First-principles data

compound	symmetry	method	energy spacing of the two uppermost valence bands [eV]
orthorhombic Zr$_{3}$O$_{3}$N$_{2}$	Cmcm	r2SCAN	0.02